{"compound": "trigonal copper silicide Cu7Si2", "space_group": "No. 164", "system": "under an applied pressure of 6 GPa", "method": "r2SCAN", "density of states within about 0.2 eV of the Fermi level [states/eV per atom]": 0.223}
{"compound": "rhombohedral scandium hafnium nitride Sc3Hf2N4", "space_group": "No. 166", "system": "uniaxial strain ∥ [0001]: -1%", "method": "r²SCAN+D3(BJ)-ATM", "density of states within about 0.2 eV of the Fermi level [states/eV per atom]": 0.316, "energy relative to the unstrained cell [meV/atom]": 1.227, "uniaxial stress, positive in tension [GPa]": -3.152}